DFT results

| Compound | Symmetry | Functional | Net moment [μB/atom] |
|---|---|---|---|
| LiFeScS3 (lithium iron scandium sulfide) | #161 | r²SCAN+rVV10 | 0.00 |